{"formula": "CaAl2O4", "sg": "Cmcm", "xc": "TASK", "mean electron mass [electron masses]": 0.77}
{"formula": "BeHg3S4", "sg": "No. 215", "xc": "GLLB-SC", "mean electron mass [electron masses]": 0.13}
{"formula": "Rb3AgO2", "sg": "No. 72", "xc": "GGA-PBEsol", "mean electron mass [electron masses]": 0.64}
{"formula": "ZnGa2SnN4", "sg": "No. 82", "xc": "mBJ", "mean electron mass [electron masses]": 0.19}
{"formula": "CaMgSe2", "sg": "No. 123", "xc": "AM05", "mean electron mass [electron masses]": 0.27}
{"formula": "MgIn2SeS2Te", "sg": "No. 1", "xc": "r²SCAN", "mean electron mass [electron masses]": 0.22}
{"formula": "KBaSeBr", "sg": "P4/mmm", "xc": "GGA-PBEsol", "mean electron mass [electron masses]": 0.45}
{"formula": "MgCdZn4O6", "sg": "P3m1", "xc": "GGA-PBEsol", "mean electron mass [electron masses]": 0.15}
{"formula": "GeTiN2O", "sg": "I4mm", "xc": "r2SCAN+rVV10", "mean electron mass [electron masses]": 0.27}
{"formula": "Mg6S5Se", "sg": "No. 164", "xc": "GGA-PBEsol", "mean electron mass [electron masses]": 0.33}
{"formula": "Mg2Pb4TeSSe4", "sg": "No. 12", "xc": "r2SCAN+rVV10", "mean electron mass [electron masses]": 0.22}
{"formula": "Be2GeSiAs4", "sg": "No. 82", "xc": "HISS", "mean electron mass [electron masses]": 0.30}
{"formula": "Rb2AuBr", "sg": "Fm-3m", "xc": "vdW-DF-cx", "mean electron mass [electron masses]": 0.44}
{"formula": "sodium tin trichloride", "sg": "No. 161", "xc": "vdW-DF", "mean electron mass [electron masses]": 1.24}
{"formula": "ordered Ba0.5Sr0.5Te", "sg": "No. 160", "xc": "GLLB-SC", "mean electron mass [electron masses]": 0.50}
{"formula": "Co4P4Se3S", "sg": "No. 146", "xc": "GGA-PBEsol", "remark": "doubtful: two programs disagree under PBEsol", "mean electron mass [electron masses]": 3.17}